| crystal | symmetry | system | functional | remark | result |
|---|---|---|---|---|---|
| triclinic InAsS3Se | P1 | - | PET-OMAD-S (machine-learned potential) | - | average volume per atom 25.9 Å3/atom |
| trigonal LaYSn2Sb2O12 | P31m | - | DFT-PBEsol | - | average volume per atom 13.8 Å3/atom |
| Ca6Ag16N | Im-3m | neutral Ag vacancy (6-fold site), 46-atom cell | DFT-PBEsol | - | density of electronic states g(E) within roughly 0.4 eV on either side of the Fermi level 0.371 states/eV per atom |
| Mg8C8GeN15 | C2/m | far pair | hybrid DFT (HSE06) | doubtful: it includes the strain energy of another functional's geometry | energy of the pair relative to the two isolated defects -0.216 eV |
| rhombohedral SrCaNiZn(11-20) | R3m | 6.3 Å slab | r²SCAN+rVV10 | - | specific surface energy 0.86 J m⁻² |
| trigonal WCr3Al2C2 | P3m1 | - | DFT-PBEsol | - | average volume per atom 11.4 Å3/atom |
| tetragonal TaFePd14 | P4/mmm | Pt_Pd (site 4 of 5), substituted fraction x = 1/28 | hybrid DFT (HSE06) | - | density of electronic states g(E) within roughly 0.4 eV on either side of the Fermi level 0.521 states/eV per atom; spin polarisation of the electronic states near the Fermi level -29.91 %; net spin magnetization integrated over the cell 10.47 μB; highest spin magnetic moment among all atomic sites 3.856 μB |
| tetragonal MgRu4FeGa2 | P4/mmm | neutral Mg_Ga (14-fold site), 32-atom cell, μi = μi(pure element) | DFT-PBEsol | not the ground state | energy of formation 1.39 eV |
| cubic MgCu4Bi | F-43m | Mn_Cu, substituted fraction x = 1/16 | r²SCAN+rVV10 | doubtful | density of electronic states g(E) within roughly 0.4 eV on either side of the Fermi level 0.338 states/eV per atom |
| Mg2TiSn | P4/mmm | - | DFT-PBEsol | - | density of electronic states g(E) within roughly 0.4 eV on either side of the Fermi level 0.658 states/eV per atom |
| orthorhombic Pt4NiAl2Co3 | Amm2 | - | AM05 | - | density of electronic states g(E) within roughly 0.4 eV on either side of the Fermi level 1.059 states/eV per atom; spin polarisation of the electronic states near the Fermi level -58.28 %; highest spin magnetic moment among all atomic sites 1.736 μB |
| Ca2Pd3Ag | R-3m | - | DFT (r2SCAN) | - | unit cell dimension a 5.528 Å; cell parameter along the c axis 13.22 Å |